First-principles data

formula	space group	theory	average volume per atom [Å³/atom]
monoclinic C7H6N4NiS2	P2_1/c	r2SCAN+rVV10	13.1
orthorhombic Sc3BiSb2	Immm	r2SCAN+rVV10	25.7
CaLa2Au3	Cmmm	r²SCAN	25.9
tetragonal ordered Hf0.8Zr0.2Rh	P4/mmm	r²SCAN	17.3